First-principles data

Compound & Symmetry & System & Method & Remark & Substitution energy E_sub [eV] \\
\hline
As1 Fe1 Mn1 & F-43m, no. 216 & Mg substitutional on Mn, on 1 of 8 sublattice sites & r²SCAN+rVV10 & doubtful: the run may have ended in a false, metastable or unconverged electronic or spin state & 4.08 \\
In1 N3 Sc2 & Pmmm, no. 47 & Cd substitutional on In, on 1 of 4 sublattice sites & r²SCAN+rVV10 & - & 1.80 \\